First-principles data

Q: What does r²SCAN give for triclinic K6B2As3P in P1?
A: The volume is 30.5 Å³/atom.

Task: estimate the PET-MAD-S 1.6 (machine-learned potential) result for Ba2CaNbO6 in C2/m (-4.5% uniaxial strain along [100]).
Answer: volume 15.1 Å³/atom

Q: What does GGA-PBEsol give for tetragonal NbPdGa in I4mm?
A: The θD^el is 377.1 K.

Q: What does r²SCAN give for tetragonal ZrRu4Zn2Ge in P4/mmm?
A: The D(E) averaged from about 0.2 eV below to about 0.2 eV above EF is 0.901 states/eV per atom.

Task: estimate the r²SCAN result for tetragonal TiIrAg2 in P4/mmm.
Answer: formation enthalpy -0.07 eV/atom

Task: estimate the r²SCAN result for trigonal CsLiPdF6 in P312.
Answer: volume 17.5 Å³/atom

Task: estimate the PET-MAD-S 1.6+D3(BJ) (machine-learned potential) result for tetragonal ordered MgSe0.5Te0.5 in P4/mmm.
Answer: GH 39.04 GPa, E_Hill 95.38 GPa, relative energy E_rel (reference: P3m1 structure) 41.87 meV/atom, ν_VRH 0.221, longitudinal wave velocity of the polycrystalline aggregate 4.865 km s⁻¹ and transverse acoustic velocity vT in polycrystalline form 2.910 km s⁻¹

Q: What does r2SCAN+SOC give for monoclinic ordered Cs1.5Rb0.5AuP in Pm (+3% (001) biaxial strain)?
A: The E(ε) − E(0) is 2.673 meV/atom and the mean in-plane stress (negative in compression) is 0.380 GPa.

Task: estimate the PET-OMat-S (machine-learned potential) result for trigonal YTi2N3 in P-3m1.
Answer: formation enthalpy -1.70 eV/atom

Task: estimate the GGA-PBEsol result for rhombohedral ordered BeS0.2Te0.8 in R3m.
Answer: volume 20.4 Å³/atom

Task: estimate the r²SCAN result for BaAgZn2 in R-3m.
Answer: formation enthalpy -0.21 eV/atom

Q: What does HSE give for tetragonal MgSc2ZrN4 in I-42m?
A: The volume is 14.3 Å³/atom.

Q: What does LDA give for cubic ScAgZnAl in F-43m?
A: The calculated energy gap is 0.00 eV.

Task: estimate the r²SCAN result for orthorhombic ordered Sc0.25Al0.75N in Amm2 (under 20 GPa).
Answer: a 3.078 Å, lattice parameter b 6.212 Å, lattice parameter c 8.743 Å, calculated density 3.615 g cm⁻³, mean NN distance 1.862 Å and shortest bond length from Al to its first coordination sphere 1.820 Å

Task: estimate the r²SCAN result for tetragonal NiCu4 in I4/m (lattice fixed to that of TiCu4).
Answer: calculated energy gap 0.00 eV
As measured, unstrained Cu0.8Ni0.2 (alloy) has a band gap of 0 eV (metallic, no gap).

Task: estimate the r²SCAN result for monoclinic SrZrPb2O7 in C2.
Answer: hole eff. mass (directional harmonic avg.) 1.967 m_0